Computed values

| Formula | Space group | Case | Functional | Remark | QTAIM atomic charge of Y in the ground state [e] | Δq_Bader(Y) relative to the pristine bulk [e] |
|---|---|---|---|---|---|---|
| cubic Y2O3 | Ia-3 | vacancy of O next to a vacancy of O, charge 0, atom: Y with 4 O at 2.26 to 2.29 Å, 2.3 Å from the defect | DFT-r2SCAN | leaves out electrons in basins with no nucleus | 1.68 | -0.52 |